Computed values

## isolated slab with 6 metal-atom layers built from bulk P42/nmc HfO2 in the (110) orientation, indices for (a, b, c) = (3.6, 3.6, 5.2) Å, 2 NH3(ads) per 26 Å² on each side
r2SCAN+rVV10 results
remark: not checked against measurements; it may have no barrier to the lower form; only metastable
E_surf (mean of both faces, relative to the crystal and free NH3 at 0 K): 0.99 J m-2
excess energy over the bulk monoclinic (P21/c) polymorph and free NH3 molecules at 0 K: 396.5 meV per cation
energy relative to the most stable structure found for this film: 240 meV per cation

## gas-phase dissociative ionization TiCl3(hmds) + e⁻ → TiCl3 + hmds⁺ (rearranged) + 2 e⁻, hmds: bis(trimethylsilyl)amido
PBE0-D3(BJ)//ωB97X-D3(BJ) results
remark: not checked against measurements
thermodynamic threshold energy at 0 K: 9.29 eV

## AlN(0001) surface with three F atoms per four surface Al atoms, C atom (bonded to 3 H and N; C-N 1.50 Å) of intact adsorbed HNMe2, coverage 1.00 × 10¹⁴ cm⁻²
r2SCAN ΔSCF on r2SCAN+rVV10 geometries results
remark: not checked against measurements; the slab has an unscreened polarization field; a bond of the surface opens
core-level shift of C 1s, referenced to C bonded to 3 H and N in isolated gas-phase HNMe2: -0.36 eV
initial-state part of the C 1s shift (relative to C bonded to 3 H and N in gaseous HNMe2): 0.86 eV
final-state (screening) part of the C 1s shift (relative to C bonded to 3 H and N in gaseous HNMe2): -1.22 eV

## monoclinic zirconia (P21/c, #14), complex of gallium at the zirconium position and lanthanum at the zirconium position, charge -1, spin 1/2, about C1 symmetry, nucleus: O with 3 Zr at 2.06 to 2.14 Å, 2.71 Å from the atom with the most spin
hybrid DFT (HSE06) results
remark: this charge is never the stable one
l = 1 component of the spin population in the atom's PAW sphere: 0.016 electrons

## β-gallium oxide, complex of magnesium at the gallium position and silicon at the gallium position, charge +1, spin 1/2, on the Ga site with 4 O at a mean 1.84 Å and the Ga site with 6 O at a mean 2.00 Å, about C1 symmetry, nucleus: O with 3 Ga at 1.85 to 1.94 Å, 2.72 Å from the atom with the most spin
PBEsol on HSE06 geometries results
isotropic hyperfine parameter a for ¹⁷O: -5.59 MHz
anisotropic part b of the ¹⁷O hyperfine interaction (A∥ = a_iso + 2b): -12.0 MHz
¹⁷O NQCC: 5.90 MHz
Voronoi spin population of the atom: 0.075 electrons

## monoclinic IGZO (P2/m, #10), complex of hafnium at the indium position and tungsten at the indium position, ordered cations, on the In site with 6 O neighbours (mean 2.19 Å) and the In site with 6 O neighbours (mean 2.19 Å), spin 1 μB at q = +3 and 2 μB at q = +2, metastable configuration at q = +3
HISS results
remark: the pair isn't bound at some charges; such values missed their lab check
reorganization energy in charge state +3, from the optimized geometry of charge state +2: 1.02 eV
mean number of phonons emitted (Huang–Rhys factor) on relaxing in charge state +3 from the charge +2 geometry: 24
effective vibrational energy ħΩ of the charge +3 state along the +3/+2 configuration coordinate: 38 meV
reorganization energy in charge state +2, from the optimized geometry of charge state +3: 1.06 eV
mean number of phonons emitted (Huang–Rhys factor) on relaxing in charge state +2 from the charge +3 geometry: 26
effective vibrational energy ħΩ of the charge +2 state along the +3/+2 configuration coordinate: 36 meV

## single layer PbGeSe2 of SnS type (upper: Ge and Se, lower: Pb and Se), relaxed from a polar start
HSE06 on r2SCAN+rVV10 geometries results
remark: not checked against measurements; another form is lower than the polar one
2D polarization (in-plane): 300 pC/m
electrostatic potential difference (top vacuum minus bottom vacuum): -1.112 V
effective charge per metal atom averaged over the polar displacement: 4.5 e

## Zn2SnO4 (P4122) with Ge on 25% of the Sn sites (3.1×10²¹ cm⁻³), periodic array of neutral dopants, at the undoped r2SCAN lattice, no spin-orbit coupling
HSE06 on r2SCAN geometries results
remark: not checked against measurements
doped-to-undoped conduction band velocity ratio at the filling level for one electron per dopant, corrected for supercell band folding: 1
unfolded CB spectral weight at EF assuming 1 e⁻ per dopant: 98 %
relative Ge weight in conduction-band states at the one-electron-per-dopant filling level: 4.8 %
contribution of the replaced host atom to the conduction band before doping, at the Fermi level for one electron per dopant: 6.1 %

## otherwise hydrogen-covered germanium (001)-(2×1) surface, reaction C2H5* → H* + C2H4(g) (β-hydride elimination; the group's β H atom goes to the Ge atom that bore the alkyl) at the two atoms of one dimer (Ge-C2H5 and Ge-H), 2.56 nm² surface cell
RPBE//r2SCAN+rVV10 results
remark: not checked against measurements; other bonds change too
ΔE to the non-interacting products (reaction energy): 1.94 eV
reaction energy to the adsorbed products, before desorption: 2.11 eV
ΔE_des of the gaseous product: -0.17 eV

## bulk CdF2 (Fm-3m), etch reaction CdF2(s) + H(Me2amd)(g) → CdF(Me2amd)(g) + HF(g) (Me2amd = N,N'-dimethylacetamidinate)
rev-vdW-DF2//r2SCAN+rVV10 results
remark: only r2SCAN+rVV10 has a lab check's verdict
ΔE_rxn per atom removed (overall reaction): 2.43 eV

## a single Co adatom on two layers of pseudomorphic Ni on Cu(100)
transition-state theory on PBEsol results
remark: not checked against measurements; the added element's arrangement is assumed; the prefactor is assumed, and may be tenfold off
atomic exchange rate per path, adatom with surface atom, at 25 °C: 9.7 s⁻¹
atomic exchange rate per path, adatom with surface atom, at 100 °C: 2100 s⁻¹
atomic exchange rate per path, adatom with surface atom, at 250 °C: 920000 s⁻¹
atomic exchange rate per path, adatom with surface atom, at 400 °C: 2.7e+07 s⁻¹

## amorphous 1:1:2 indium-gallium-zinc oxide, Zn atom (bonded to 4 O; to 5 O without the defect; 2.95 Å from the defect) at interstitial H (charge -1; as H on metal; nearest metals Ga at 1.7 Å, In at 1.9 Å, Zn at 2.8 Å, Zn at 2.9 Å and Zn at 3.2 Å)
DFT (r2SCAN) results
remark: not checked against measurements; a learned potential made the glass; usually not the lowest form at this charge; without the cell's charged background, about 0.2 eV higher per unit of positive charge; with the core hole its sign may differ
initial-state Zn 1s binding energy relative to the average for zinc in the defect-free film: 0.12 eV
Zn 1s binding energy shift in the initial-state approximation, relative to the same atom without the defect: 0.24 eV